HfCp(NMe2)3 adsorbed on Si0.5Ge0.5(100)-(2×1), with one Cl on each dimer atom, molecular adsorption, coverage 0.82 nm⁻²
functional: r2SCAN+rVV10
remark: not checked against measurements; the gap nearly closes, so it's sensitive to the cell and method; one random arrangement of the alloy
binding energy to the surface (negative if bound): -0.63 eV

the gas-phase ion-pair formation e⁻ + NiCl(OH) → NiCl⁺ + OH⁻ + e⁻
functional: PBE0-D3(BJ)//ωB97X-D3(BJ)
remark: not checked against measurements
thermodynamic threshold (T = 0 K): 11.21 eV

Al impurity in a Σ3 [1-10](112) symmetric tilt boundary of FCC Ir, sitting substitutionally on Ir positions, solute excess counted as 2.76 solute atoms per nm²
functional: PBEsol + Landauer transport
remark: the same calculation in r2SCAN missed its lab check on pure metals' clean boundaries; may not be converged
change in specific resistance relative to the clean grain boundary: 0.144 fΩ m²
area-specific resistance: 0.707 fΩ m²
mean electron reflection probability: 58.7 %
Landauer–Büttiker conductance per unit area: 0.8307 ×10¹⁵ S/m²

amorphous Al2O3 with 7.2 OH per nm², reaction MoCl5 → MoCl4* + Cl* at a full inhibitor layer of 1-octanethiol (bound by OctSH + OH* → C8H17S* + H2O; 4.5 per nm²), 1.11 nm² cell, gas at 10 Pa
functional: transition-state theory on HSE06-D3(BJ)//r2SCAN+rVV10
remark: not checked against measurements; from a constrained structure, not a true saddle; its electronic state is in doubt; one patch of a glass that a learned potential made; the final products' energy is unknown; the slab has a lower form; with estimated vibrations
log10 of the net rate per site in s⁻¹ at 250 °C, ignoring competing reactions: -22.5
log10 of the net rate per site in s⁻¹ at 400 °C, ignoring competing reactions: -18.1
log10 of the net rate per site in s⁻¹ at 550 °C, ignoring competing reactions: -15.2

wurtzite ZnO (space group P63mc), C migration by the interstitial mechanism, path: the lowest for long-range travel within one plane, charge +2
functional: DFT (r2SCAN)
remark: a rival form or path lies close; not checked against measurements
ΔVm (> 0 if the migration barrier rises under compression): -2.4 Å3
dE_m/dε for in-plane biaxial strain, (001) plane (ε > 0 in tension): 69 meV/%
smallest signed change in migration barrier per unit tensile strain over all orientations, uniaxial stress along [100]: -17 meV/%
maximum strain derivative of the migration barrier over orientations, uniaxial stress along [100] (tensile strain positive): 75 meV/%

amorphous In-Zn oxide (In:Zn = 2:1), metal with a share of the trapped electrons at interstitial H (charge -1; with two electrons trapped on metals)
functional: HSE06 on r2SCAN geometries
remark: such values missed their lab check, which had only other elements; a learned potential made the glass; most sites may ionize in a larger cell; some sites aren't minima in HSE06; most sites include a lasting rearrangement of the glass; most sites are probably less stable than at charge +1
site-averaged magnitude of C_Q for ¹¹⁵In coordinated to 5 O (4 sites): 142 MHz

the aqueous equilibrium [VCl(H2O)5]²⁺ + Cl⁻ ⇌ [VCl2(H2O)4]⁺ + H2O
functional: r2SCAN-D4/SMD//B3LYP-D4 with no outer waters
remark: the same calculation in ωB97M-V/SMD missed its lab check; the method's mean absolute error on like measurements is 8.8 log units
log10 of the complex formation constant at 25 °C: 8.7

gaseous Rh(OMe)2, name: dimethoxorhodium
functional: ωB97M-V//ωB97X-D3(BJ)
electronic energy of the quartet relative to the doublet: 0.15 eV

α-In2Se3-type monolayer of Ga2Se3 in its polar form, the polar form is taken with its fourfold metal below and sixfold above, doped by two symmetric gates, carriers at 300 K, atoms held fixed, steps are vacuum above minus below, each extrapolated to the plane midway between the outermost atoms
functional: DFT (PBEsol)
remark: not checked against measurements
potential step at a hole density of 10×10¹³ cm⁻²: -965.3 mV
potential step at a hole density of 3×10¹³ cm⁻²: -1115.7 mV
potential step at a hole density of 1×10¹³ cm⁻²: -1156.7 mV
potential step at charge neutrality: -1176.8 mV
electrostatic potential jump at a sheet electron density of 1×10¹³ cm⁻²: -1170.2 mV
electrostatic potential jump at a sheet electron density of 3×10¹³ cm⁻²: -1162.4 mV

atomic Cl adsorbed on bare C54-TiSi2(001), at an adsorbate coverage of 0.64 per square nanometre
functional: optB88-vdW
remark: not checked against measurements; the clean slab may have lower forms; the thin slab distorts; the surface is metastable, as it has a lower form; a bond of the surface opens
binding energy to the surface (negative if bound): -4.27 eV
adsorption energy relative to ½ Cl2: -2.90 eV

missing oxygen atom in amorphous In-Zn oxide with an In-to-Zn atomic ratio of 1:2, site-averaged value
functional: hybrid DFT (HSE06)
remark: a learned potential made the glass; not checked against measurements; the RPA puts such levels lower in energy; leaves out sites that trap nothing, so probably too deep for the whole film; some of its traps are shallow in r2SCAN, and may ionise in a larger cell
(2+/0) charge transition level below the CBM: -0.25 eV
Ec − E(+2/0), both charge states taken after any downhill hop: -0.50 eV
Ec − Et(+2/0), both charges kept at one site: -0.10 eV

gaseous GeMeBr2, name: dibromo(methyl)germanium
functional: ωB97M-V//ωB97X-D3(BJ)
E(cation//cation) − E(cation//neutral): -1.07 eV
E(anion, optimized) − E(anion, neutral geometry): -0.85 eV